{"formula": "Co3Ti2Lu", "sg": "P4/mmm", "xc": "r2SCAN meta-GGA", "lattice parameter along the a axis [Å]": 3.062, "unit cell dimension c [Å]": 9.381, "D_calc [g/cm³]": 8.450, "mean nearest-neighbour distance [Å]": 2.608, "average nearest-neighbor distance around Lu (CN = 14) [Å]": 2.966}
{"formula": "Ni8Ru", "sg": "I4/mmm", "xc": "HSE06 hybrid DFT", "net magnetization [μB per atom]": 1.00}
{"formula": "CoW2", "sg": "Fmmm", "xc": "DFT (PBEsol)", "atomic volume [Å³/atom]": 13.8}
{"formula": "Cu2Ge", "sg": "Fm-3m", "xc": "r²SCAN+D3(BJ)", "DOS near EF (about ±0.2 eV) [states/eV per atom]": 0.361, "mean carrier speed at the Fermi energy [10⁵ m/s]": 10.92}